{"compound": "SrO:Mg (rock salt, 4 Mg_Sr in 16 f.u.)", "system": "one quasi-random realization, no residual stress", "method": "DFT (LDA)", "remark": "not checked against measurements", "energy relative to 0.75 rock-salt SrO + 0.25 rock-salt MgO [meV per formula unit]": 295.6}